Simulation summary

1. Ca4Bi6O13 in Amm2, orthorhombic, electron carriers: HSE06+SOC S at carrier concentration 1e+18 cm⁻³ and T = 300 K -540 uV/K, S at carrier concentration 1e+19 cm⁻³ and T = 300 K -341 uV/K, S at carrier concentration 1e+20 cm⁻³ and T = 300 K -142 uV/K, S at carrier concentration 1e+21 cm⁻³ and T = 300 K -21 uV/K
2. Li4P2S6 in P-3m1, trigonal, valence-band holes: r2SCAN+SOC S at carrier concentration 1e+18 cm⁻³ and T = 300 K 532 uV/K, S at carrier concentration 1e+19 cm⁻³ and T = 300 K 336 uV/K, S at carrier concentration 1e+20 cm⁻³ and T = 300 K 155 uV/K, S at carrier concentration 1e+21 cm⁻³ and T = 300 K 43 uV/K
3. vacancy-ordered double perovskite Cs2TcCl6, 300 K: r2SCAN+rVV10 phonon frequency at which cumulative κ_lat reaches 50% of the total 29 cm-1, phonon frequency at which cumulative κ_lat reaches 90% of the total 63 cm-1
4. Mg3SeS2 in Immm, orthorhombic, 300 K: r2SCAN third- to second-order force ratio F_3/F_2 in percent at classical thermal displacements 19, percentage share of four-phonon interactions in the scattering of heat-conducting phonons 11, tunnelling contribution as a percentage of thermal conductivity 4
5. Ag4HfSe4 in I-42m, tetragonal: r2SCAN+rVV10 (remark: has imaginary modes) maximum imaginary frequency in the phonon spectrum (given as negative) -14 cm-1, high-frequency edge of the phonon DOS 251 cm-1, highest long-wavelength LO phonon frequency ω_LO 251 cm-1
6. Cs2U2O7 in C2/m, monoclinic, 300 K: r2SCAN κ_L along a in a single 100 nm grain 1.6 W/(m·K), b-axis κ_ph within one 100 nm crystallite 1.7 W/(m·K), intragrain lattice thermal conductivity along c for a grain size of 100 nm 0.81 W/(m·K)
7. CaGa2P2 in P6_3/mmc, hexagonal, 300 K: r2SCAN third- to second-order force ratio F_3/F_2 in percent at classical thermal displacements 18, percentage share of four-phonon interactions in the scattering of heat-conducting phonons 5, tunnelling contribution as a percentage of thermal conductivity 2
8. Sr2Ca2BiSbO in I4mm, holes: HSE06+SOC S at carrier concentration 1e+18 cm⁻³ and T = 900 K 527 uV/K, S at carrier concentration 1e+19 cm⁻³ and T = 900 K 351 uV/K, S at carrier concentration 1e+20 cm⁻³ and T = 900 K 170 uV/K, S at carrier concentration 1e+21 cm⁻³ and T = 900 K 49 uV/K
9. MnIn2HfO6 in R3: r2SCAN+U and HSE06 (remark: signs depend on the cell's orientation) piezoelectric polarisation per unit strain, e11 -0.18 C/m2, piezoelectric polarisation per unit strain, e14 0.28 C/m2, piezoelectric polarisation per unit strain, e15 -0.30 C/m2, piezoelectric polarisation per unit strain, e22 -0.07 C/m2, piezoelectric polarisation per unit strain, e31 -0.11 C/m2, piezoelectric polarisation per unit strain, e33 -0.54 C/m2
10. AlPS4 in P222, orthorhombic: r2SCAN and r2SCAN+rVV10 refractive index for polarisation parallel to the a-axis 1.967, refractive index n_b (E ∥ b) 1.992, n_c 1.897
11. Sr2Fe3O3Se2 in Pbam, orthorhombic: r2SCAN averaged Sr self-IFC 96 N/m, averaged Fe self-IFC 118 N/m, averaged O self-IFC 128 N/m, averaged Se self-IFC 102 N/m
12. C9H17NO6 in P2_1, monoclinic: r2SCAN NLO coefficient d_powder 0.26 pm/V, d_max for E(2ω) ∥ E(ω) 0.42 pm/V, nonlinear optical Miller delta δ_M 0.076 pm/V